First-principles data

We ran PBE0-D3(BJ) on gaseous CoCl2(py) (py: pyridine) and found that its Co-Cl bond length (central atom to ligand) is 2.152 Å, its Co-N bond length (central atom to ligand) is 2.043 Å, its IAO atomic charge at the Co centre is 1.20 e and its atoms-in-molecules (AIM) charge of the central Co atom is 1.19 e.
When gaseous CoCl3 is calculated with PBE0-D3(BJ), the Co-Cl bond length (central atom to ligand) is 2.083 Å, the IAO atomic charge at the Co centre is 1.36 e and the atoms-in-molecules (AIM) charge of the central Co atom is 1.36 e.